Sn4SiGe5 (space group R3m, #160); optB88-vdW (remark: doubtful: it includes the strain energy of another functional's geometry); energy of mixing from Sn2Si3 and Sn2Ge3 in the R3m structure: 4.786 meV/atom